First-principles data

With MS-PBEl, we obtain for As2Ni2Zr (space group I4/mmm) a calculated E_gap of 0.00 eV.
With evGW@r2SCAN, we obtain for MgMnSe2 (space group P-4m2) (+2% biaxial strain in the (001) plane, other dimensions held) a calculated E_gap of 3.12 eV.
With r2SCAN, we obtain for CuRu4 (space group I4/m) (+3.6% shear strain between [100] and [001]) a calculated E_gap of 0.00 eV.
With PBEsol, we obtain for Cu2Fe2O5S2Sr3 (space group I4/mmm) (+2% biaxial strain in the (001) plane, other dimensions held) a calculated E_gap of 0.00 eV.
With HSE06, we obtain for LiNbPt2 (space group P4/mmm) (+1% biaxial strain in the (001) plane) a calculated E_gap of 0.00 eV.
With r2SCAN, we obtain for Co2Ga3Ni (space group P4/mmm) (-1.5% biaxial strain in the (001) plane) a calculated E_gap of 0.00 eV.
Calculations on Ir3PdSc2Si4 (space group P-4m2) (on the lattice of La2Ir3PdSi4) with HSE06 yield a calculated E_gap of 0.00 eV.
Calculations on Pb2Se5SnZn2 (space group I4/mmm) (at 4 GPa) with HSE06 yield a calculated E_gap of 0.00 eV.
With HSE06, we obtain for CaGe4O9 (space group C2) (+1% biaxial strain in the (010) plane, other dimensions held) a calculated E_gap of 4.98 eV.
With r2SCAN, we obtain for Mo3ReSn4W4 (space group Amm2) (-1.5% biaxial strain in the (100) plane) a calculated E_gap of 0.00 eV.
Calculations on IrMoO6Ru (space group P-3m1) (at 4 GPa) with HSE06 yield a calculated E_gap of 0.00 eV.
With HSE06+D3(BJ), we obtain for NbSe5Te3W3 (space group P3m1) a calculated E_gap of 0.00 eV.
Calculations on ordered In0.625Ga0.375Se0.875S0.125 (space group P3m1) (at 1 GPa) with HSE06+D3 yield a calculated E_gap of 1.29 eV.
Calculations on Ca3Pt2Sr2 (space group C2/m) with HSE06 yield a calculated E_gap of 0.00 eV.
Calculations on Pb5ZnSTe5 (space group P3m1) with r2SCAN-L yield a calculated E_gap of 0.74 eV.
Calculations on ordered GaP0.5Sb0.5 (space group P3m1) with HISS yield a calculated E_gap of 0.33 eV.
Calculations on InAlO3 (space group R3c) (on the lattice of BiAlO3) with DD-r2SCANH yield a calculated E_gap of 4.35 eV.
Calculations on Be2S5Zn3 (space group R3m) (at 2.5 GPa) with HSE06 yield a calculated E_gap of 3.78 eV.
With PBEsol, we obtain for B12U (space group Fm-3m) a calculated E_gap of 0.00 eV. Experiment gives it a band gap of 0 eV (cubic B12U type, a metal, no gap).
Calculations on Pd4RhZn5 (space group P4/mmm) with HSE12s yield a calculated E_gap of 0.00 eV.
With WC, we obtain for KC2N2I (space group C2/m) (+2% uniaxial strain along [010]) a calculated E_gap of 4.56 eV.
Calculations on SOCl2 (space group P21/c) (at 1 GPa) with HSE06+D3(BJ) yield a calculated E_gap of 4.66 eV.
With HSE12s, we obtain for CoO3Zr (space group R-3) a calculated E_gap of 5.31 eV.
With r2SCAN+rVV10, we obtain for CrMn2Se6 (space group C2/m) a calculated E_gap of 0.00 eV.